DFT results

Crystal  Space group  Method  Energy of mixing ΔE$_{mix}$ (reference states: Pb$_4$SnTe$_5$ and Pb$_4$SnS$_5$, both in space group C2/m) [meV/atom]
Pb$_4$S$_3$SnTe$_2$  C2/m  PBEsol  29.34